An O atom (bonded to 1 In, 1 Ga and 2 Zn; to 1 Ga and 2 Zn without the defect; 3.95 Å from the defect) at an O vacancy holding one H (charge -1; as H on metal; the missing O was bonded to 3 Ga; nearest metals Ga at 1.9 Å, Ga at 2.4 Å, Ga at 2.5 Å, Ga at 2.7 Å and Zn at 3.4 Å) in amorphous InGaZnO₄ generated with a cooling rate of 3 K/ps was studied in HSE06 on r2SCAN geometries (remark: such values missed their lab check; a learned potential made the glass; it may ionize in a larger cell; metals trap two of the electrons, and in HSE06 such forms are almost never as stable as charge +1; the sign means little, as η is near 1), where its quadrupole coupling C_Q of ¹⁷O equals -2.21 MHz.
Within LAK on r2SCAN geometries, an O atom (bonded to 1 In and 2 Zn; 3.34 Å from the defect) at an O vacancy holding one H (charge -1; as H on metal; the missing O was bonded to 1 Ga and 2 Zn; nearest metals In at 1.6 Å, In at 1.8 Å, Zn at 1.9 Å, Zn at 3.5 Å and In at 3.6 Å) in amorphous In-Ga-Zn oxide (In:Ga:Zn = 5:1:3) (remark: such values missed their lab check; a learned potential made the glass; it may ionize in a larger cell; metals trap two of the electrons, and in HSE06 such forms are almost never as stable as charge +1) is found to have a quadrupole coupling C_Q of ¹⁷O of 2.53 MHz.